Computed values

## clean (001) face of TiSi₂ in the C54 structure, surface Si atom (bonded to 3 Ti, and to C and Co of the adsorbate; 0.2 Å above the adsorbate-free surface's top heavy atom) beside reacted CoCp(CO)2 (split into C5H5Co (on Si and Ti), CO (on Ti) and CO (on Si and Ti)), coverage 0.64 per nm²
r2SCAN+rVV10 results
remark: the thin slab distorts; the surface is metastable, as it has a lower form; other products may be lower
length of the shortest silicon–titanium bond: 2.65 Å
max. Si-Ti bond distance: 2.83 Å
bond length between surface Si and adsorbate C: 1.93 Å
bond length between surface Si and adsorbate Co: 2.20 Å